| Crystal | Space group | System | Functional | Largest local spin magnetic moment μ$_{spin}$ [Bohr magnetons] |
|---|---|---|---|---|
| Bi$_2$InSb$_3$Te$_9$ | P3m1 | neutral F interstitial, supercell of 45 atoms | PBE0 | 0.232 |